Computed values

Q: What does TM give for AgLiO<sub>4</sub>S [I-4]?
A: The CBM effective mass is 0.60 m_0.